Simulation summary

rev-vdW-DF2 gives the band of the antisymmetric Si-N stretch of N bonded to Hf and two Si (one mode per cell) at the reacting site after the step N-HfCl2(NH2)* + NH3 → N-HfCl(NH2)2* + HCl (earlier: HfCl4 binds at N-H and loses Cl as HCl, then NH3 replaces the grafted group's Cl with NH2, releasing HCl) on β-Si3N4(0001) with surface densities of 6.0 nm⁻² for NH2 and 6.0 nm⁻² for NH (1.5 nm² cell) (remark: such values missed their lab check in r2SCAN+rVV10; the product may have lower forms) a harmonic vibrational frequency of 1050 cm-1.
rev-vdW-DF2 predicts that the band of the Si-O stretch of OH bonded to Hf and Si (mixed with the torsion of OH bonded to Si; 2 modes per cell) at the reacting site before the step O-H* + O-Hf(OH)3* → (O)2Hf(OH)2* + H2O (earlier: HfCl4 binds at O-H and loses Cl as HCl, then H2O replaces the grafted group's Cl with OH, releasing HCl (three times)) on amorphous SiO2 slab bearing 4.1 OH per square nanometer of surface (1.5 nm² cell) (remark: such values missed their lab check in r2SCAN+rVV10; one small patch, and a learned potential made the glass) has an intensity-weighted mean harmonic frequency of 898 cm-1.
PBEsol at r²SCAN's lattice predicts that N on O's site next to a vacancy of Y in cubic Y2O3 (Ia-3) (charge +2, C1 symmetry, local vibrational mode: the 3rd highest of 3) (remark: its lab check passed, but had no case like this) has a harmonic frequency of 781 cm-1.
r²SCAN predicts that an In–F defect pair (In_{Ga}–F_{i}) in wurtzite GaN (P6_3mc, No. 186) (charge -1, Cs symmetry, local vibrational mode: the 5th highest of 7 found about its light atoms, in a phonon gap) (remark: its lab check passed, but had no case like this; further local modes may be missing) has a harmonic frequency of 417 cm-1.
r²SCAN+rVV10 predicts that a gain peak (mostly the scissor of BH2 bonded to two Si) in the infrared difference spectrum (after less before, reacting groups only, field normal to the surface, 20 cm-1 line width) of the step BH3(g) → BH2* + H* (at neighbouring atoms of two dimers in one row (bare Si and bare Si)) on Si(001)-(2×1) slab with the remaining surface sites passivated by hydrogen (2.4 nm² cell) (remark: the product may have lower forms) has a harmonic vibrational frequency of 1095 cm-1.
r²SCAN+rVV10 gives the band of the bend of CH bonded to two C (the 3rd highest in wavenumber of 3 such; one mode per cell) at the reacting site after the step aniline → NHPh* + H* (aniline dissociates at a bond to H) on bare Co(0001) surface (0.8 nm² cell) (remark: such values missed their lab check in r2SCAN+rVV10; the product may have lower forms) a harmonic vibrational frequency of 844 cm-1.
rev-vdW-DF2 predicts that the band of the antisymmetric C-F stretch of CF bonded to C and two F (the lower in wavenumber of 2 such; one mode per cell) at the reacting site after the step OH* + CF3COOH → O2CCF3* + H2O on hydroxylated (-111) face of monoclinic-phase HfO2 with singly coordinated OH at 2.3 nm⁻² and bridging OH at 2.3 nm⁻² (1.3 nm² cell) (remark: such values missed their lab check in r2SCAN+rVV10; the product may have lower forms) has a harmonic vibrational frequency of 1078 cm-1.
r²SCAN predicts that a C–Si defect pair (C_{Ge}–Si_{Ge}) in Ge-I (at the measured lattice, charge 0, C3v symmetry, local vibrational mode: the highest of 4, mainly a stretch of Si-C) has a harmonic frequency of 575 cm-1, a harmonic vibrational frequency (64-site supercell, single k-point) of 587 cm-1, a harmonic vibrational wavenumber after ¹²C → ¹³C isotopic substitution of the defect's C of 557 cm-1 and a harmonic wavenumber for ²⁸Si → ³⁰Si isotopic substitution at the Si atom of the defect of 573 cm-1.